DFT results

CeCoInCl₆ in Pc, No. 7 by r2SCAN+U -> max. AM spin splitting 0.10 eV, avg. altermagnetic splitting ΔE_avg 0.024 eV, energy of the lowest non-altermagnetic order relative to the lowest altermagnetic order 0.7 meV per magnetic atom
SrCaScRuO₆ in P2₁, No. 4 by r²SCAN -> max. AM spin splitting 0.09 eV, avg. altermagnetic splitting ΔE_avg 0.015 eV, energy of the lowest non-altermagnetic order relative to the lowest altermagnetic order -0.5 meV per magnetic atom
CuMgO₂ in I4₁/amd, No. 141 by r2SCAN+U -> max. AM spin splitting 0.33 eV, avg. altermagnetic splitting ΔE_avg 0.057 eV, energy of the lowest non-altermagnetic order relative to the lowest altermagnetic order 2.4 meV per magnetic atom
MnZrO₃ in R3c, No. 161 by r²SCAN -> max. AM spin splitting 0.05 eV, avg. altermagnetic splitting ΔE_avg 0.009 eV, energy of the lowest non-altermagnetic order relative to the lowest altermagnetic order 10.5 meV per magnetic atom
Cu₂In₂O₅ in Pna2₁, No. 33 by r²SCAN -> max. AM spin splitting 0.04 eV, avg. altermagnetic splitting ΔE_avg 0.003 eV, energy of the lowest non-altermagnetic order relative to the lowest altermagnetic order 0.9 meV per magnetic atom
BaCuO₂ in Pnma, No. 62 by r2SCAN+U -> max. AM spin splitting 0.06 eV, avg. altermagnetic splitting ΔE_avg 0.006 eV, energy of the lowest non-altermagnetic order relative to the lowest altermagnetic order 1.0 meV per magnetic atom
YMnSiO₅ in C2/c, No. 15 by r²SCAN -> max. AM spin splitting 0.30 eV, avg. altermagnetic splitting ΔE_avg 0.069 eV, energy of the lowest non-altermagnetic order relative to the lowest altermagnetic order 0.3 meV per magnetic atom
NiOs2O6 in P42/mnm by r2SCAN+U -> max. AM spin splitting 0.41 eV, avg. altermagnetic splitting ΔE_avg 0.049 eV, energy of the lowest non-altermagnetic order relative to the lowest altermagnetic order 0.5 meV per magnetic atom
Ni₅SnF₁₂ in I4₁md, No. 109 by r2SCAN+U -> max. AM spin splitting 0.18 eV, avg. altermagnetic splitting ΔE_avg 0.044 eV, energy of the lowest non-altermagnetic order relative to the lowest altermagnetic order 1.3 meV per magnetic atom
Li₂NiGeO₄ in Imma, No. 74 by r2SCAN+U -> max. AM spin splitting 0.39 eV, avg. altermagnetic splitting ΔE_avg 0.060 eV, energy of the lowest non-altermagnetic order relative to the lowest altermagnetic order 33.6 meV per magnetic atom
Mn2VO5 in C2/c by r2SCAN+U -> max. AM spin splitting 0.27 eV, avg. altermagnetic splitting ΔE_avg 0.080 eV, energy of the lowest non-altermagnetic order relative to the lowest altermagnetic order 4.3 meV per magnetic atom
CuCl2 in I-42d by r2SCAN+U -> max. AM spin splitting 0.09 eV, avg. altermagnetic splitting ΔE_avg 0.014 eV, energy of the lowest non-altermagnetic order relative to the lowest altermagnetic order 5.9 meV per magnetic atom
Cu2BeO3 in P-4m2 by r2SCAN+U -> max. AM spin splitting 0.98 eV, avg. altermagnetic splitting ΔE_avg 0.287 eV, energy of the lowest non-altermagnetic order relative to the lowest altermagnetic order 8.9 meV per magnetic atom
MnTiO(PO₄) in C2/c, No. 15 by r2SCAN+U -> max. AM spin splitting 0.04 eV, avg. altermagnetic splitting ΔE_avg 0.012 eV, energy of the lowest non-altermagnetic order relative to the lowest altermagnetic order 1.5 meV per magnetic atom
Ti₂SnRu₃O₁₂ in I4₁md, No. 109 by r2SCAN+U -> max. AM spin splitting 0.40 eV, avg. altermagnetic splitting ΔE_avg 0.139 eV, energy of the lowest non-altermagnetic order relative to the lowest altermagnetic order 21.6 meV per magnetic atom
Cs₃Mn₃InAsF₉ in C222, No. 21 by r²SCAN -> max. AM spin splitting 0.31 eV, avg. altermagnetic splitting ΔE_avg 0.106 eV, energy of the lowest non-altermagnetic order relative to the lowest altermagnetic order 2.0 meV per magnetic atom
Sr₂AlGeRu₂O₁₀ in P2/c, No. 13 by r²SCAN -> max. AM spin splitting 0.21 eV, avg. altermagnetic splitting ΔE_avg 0.059 eV, energy of the lowest non-altermagnetic order relative to the lowest altermagnetic order 14.3 meV per magnetic atom
CuO in Pbcm, No. 57 by r2SCAN+U -> max. AM spin splitting 0.11 eV, avg. altermagnetic splitting ΔE_avg 0.016 eV, energy of the lowest non-altermagnetic order relative to the lowest altermagnetic order 5.6 meV per magnetic atom
TbRuO₄ in P2₁/c, No. 14 by r²SCAN -> max. AM spin splitting 0.16 eV, avg. altermagnetic splitting ΔE_avg 0.037 eV, energy of the lowest non-altermagnetic order relative to the lowest altermagnetic order -1.5 meV per magnetic atom
FeScO3 in Pnma by r²SCAN -> max. AM spin splitting 0.11 eV, avg. altermagnetic splitting ΔE_avg 0.024 eV, energy of the lowest non-altermagnetic order relative to the lowest altermagnetic order 26.4 meV per magnetic atom
Sr₂V₂O₅ in Pnma, No. 62 by r2SCAN+U -> max. AM spin splitting 0.02 eV, avg. altermagnetic splitting ΔE_avg 0.002 eV, energy of the lowest non-altermagnetic order relative to the lowest altermagnetic order 0.0 meV per magnetic atom
Ni₅PtO₈ in Immm, No. 71 by r2SCAN+U -> max. AM spin splitting 0.39 eV, avg. altermagnetic splitting ΔE_avg 0.059 eV, energy of the lowest non-altermagnetic order relative to the lowest altermagnetic order 23.5 meV per magnetic atom
BiRuO₄ in C2/c, No. 15 by r²SCAN -> max. AM spin splitting 0.52 eV, avg. altermagnetic splitting ΔE_avg 0.106 eV, energy of the lowest non-altermagnetic order relative to the lowest altermagnetic order 20.6 meV per magnetic atom
Cu₂As₂O₇ in Fdd2, No. 43 by r2SCAN+U -> max. AM spin splitting 0.12 eV, avg. altermagnetic splitting ΔE_avg 0.015 eV, energy of the lowest non-altermagnetic order relative to the lowest altermagnetic order 0.0 meV per magnetic atom